GeTa2 (space group #140) by r2SCAN+rVV10, from the optical spectrum → Drude plasma frequency 3.78 eV